| Crystal | Symmetry | Method | CIELAB lightness | Colour parameter a* | CIE 1976 b* coordinate | Colour coordinate C* (CIELAB) |
|---|---|---|---|---|---|---|
| Zr5Sb | C2/m | r2SCAN meta-GGA | 78 | 3 | 1 | 3 |
| ErNiAl2 | Cmcm | r2SCAN meta-GGA | 78 | 1 | 1 | 1 |